Simulation summary

According to SevenNet-l3i5 (machine-learned potential), Pd12TiZr3 (space group P-3m1) has a cell volume per atom of 16 Å³ per atom.
According to PBEsol, Ni4NbTa3 (space group I4mm) has a cell volume per atom of 14 Å³ per atom.
According to PBEsol, Ag3ScAs2O8 (space group C2/m) has a cell volume per atom of 13 Å³ per atom.
According to r2SCAN-L, Zn20Fe2Zr (space group Fd-3m) has a cell volume per atom of 14 Å³ per atom.
According to PBEsol, Ti4Nb2Ni9 (space group Cm) has a cell volume per atom of 13 Å³ per atom.
At the MACE-MPA-0 (machine-learned potential) level, Zr3MgN4 (space group I4/mmm) shows a cell volume per atom of 12 Å³ per atom.
According to PET-OMat-S+D3(BJ) (machine-learned potential), AlZn2AgSe4 (space group Pm) has a cell volume per atom of 24 Å³ per atom.
According to PBEsol, Ta7Mo (space group Cmmm) has a cell volume per atom of 17 Å³ per atom.
According to HSE06, Ni3Pd3Fe2Mn (space group R32) has a cell volume per atom of 14 Å³ per atom.
At the HSE06 level, ScK3H6 (space group C2/m) shows a cell volume per atom of 18 Å³ per atom.
At the PET-MAD-S 1.6 (machine-learned potential) level, W2SiN (space group P2) shows a cell volume per atom of 13 Å³ per atom.
According to PET-OMAD-S (machine-learned potential), Ga7Cu2Sr3 (space group C2/m) has a cell volume per atom of 20 Å³ per atom.
According to optB86b-vdW, GaSc2YC (space group P4/mmm) has a cell volume per atom of 19 Å³ per atom.
According to PBEsol, PtZr2Mg (space group P4mm) has a cell volume per atom of 20 Å³ per atom.
According to LDA, Ti3NbS8 (space group P-3m1) has a cell volume per atom of 18 Å³ per atom.
According to rigid-ion Morse (force field), SnGe2SiO8 (space group P2/m) has a cell volume per atom of 10 Å³ per atom.